Ca2 Na4 P4 Sn1 (Cc, No. 9); r2SCAN+rVV10; m<sub>e</sub>* 0.33 m_e
Nd2 Zn17 (R-3m, No. 166); r²SCAN; mean Bader effective charge Q<sub>B</sub> of Nd 1.42 e; mean Bader effective charge Q<sub>B</sub> of Zn -0.17 e